Computed values

r2SCAN+rVV10 gives Fm-3m TiN(100) on I4/mmm Nd2O2Te(103) (remark: this method failed a lab check: work of separation) a work of separation W_sep of 0.964 J/m². r2SCAN+rVV10 predicts that orthorhombic Ir2Si(001)/hexagonal Mg(10-10) has a work of separation W_sep of 3.09 J/m², a shortest film–substrate distance of 2.56 angstrom and a work function of Ir2Si minus that of Mg of 1.46 eV. r2SCAN+rVV10 with HSE06 band edges gives the cubic BaSe(100)/rhombohedral RbLuS2(0001) interface a band offset VBM(BaSe) − VBM(RbLuS2) of -2.48 eV and a band offset CBM(BaSe) − CBM(RbLuS2) of -3.04 eV. r2SCAN+rVV10 gives cubic Li(100)/cubic NdCd(100) a work of separation W_sep of 1.48 J/m², a shortest film–substrate distance of 2.61 angstrom and a work function of Li minus that of NdCd of -0.942 eV. r2SCAN+rVV10 predicts that cubic La2Zr2O7(110)/cubic LuNiSb(110) has a work of separation W_sep of 1.00 J/m², a shortest film–substrate distance of 2.01 angstrom and an interfacial dipole energy of -1.21 eV. r2SCAN gives La2Ti2SiO9 (C2/m) a heat of formation of -3.52 eV atom⁻¹. r2SCAN predicts that the Al2O3–Nb3Ta interface (remark: a learned potential made the glass; this method failed a lab check: effective work function on HfO₂) has a gate electrode EWF of 3.98 eV. r2SCAN+rVV10 predicts that tetragonal TeO2(100)/rhombohedral Ga2O3(10-11), lattice match 3 has a work of separation W_sep of 0.848 J/m², a shortest film–substrate distance of 1.82 angstrom and an interfacial dipole energy of -0.892 eV. r2SCAN+rVV10 gives hexagonal WN(10-12)/hexagonal CuAlO2(10-10) a shortest film–substrate distance of 1.98 angstrom and an interfacial dipole energy of 0.729 eV. r2SCAN with HSE06 band edges predicts that CdSe(0001) contacted by TiSi2 (remark: this method failed a lab check: a barrier's change between two contacts on one III–V crystal; this method failed a lab check: a barrier's change between two nitrides or other such compounds on Si or Ge) has an n-type Schottky barrier of -0.182 eV and a p-type Schottky barrier of 1.60 eV. r2SCAN+rVV10 with HSE06 band edges predicts that Fm-3m Na2S(111) on P-421m BaS3(101) has a band offset VBM(Na2S) − VBM(BaS3) of -0.129 eV and a band offset CBM(Na2S) − CBM(BaS3) of 1.01 eV. r2SCAN+rVV10 with HSE06 band edges predicts that monolayer PtSSe stacked on monolayer ZrS2 (remark: this method failed a lab check: barrier for holes) has a band offset VBM(ZrS2) − VBM(PtSSe) of -0.903 eV.